1. layered LiNbO2, point defect Mn_Li, on 1 of 8 sublattice sites: PBEsol M_tot per cell 4 μB, maximum spin magnetic moment on a single atom 3.870 μB
2. Y4N2Te3 (C2/m), (010) surface, 6.1 Å film: r²SCAN E_vac − E_VBM 4.06 eV